formula	symmetry	case	method	longest Li–neighbour distance in the first coordination sphere [Å]	ε⊥ (normal to the (001) plane) [%]
LiHgBr3	C2/m	+0.5% (001) biaxial strain	r2SCAN+D3(BJ)	2.754	-0.369